[r2SCAN+D3(BJ)] monoclinic W₂MoS₆ (Cm), nanosheet, 2 layers: m_h* (harmonic average over directions) = 1.145 m_e
[r2SCAN+rVV10] MoTaS3Se (P3m1), I substituting for Se, 1 in 4 (remark: doubtful: it includes the strain energy of another functional's geometry): substitution energy E_sub = 0.99 eV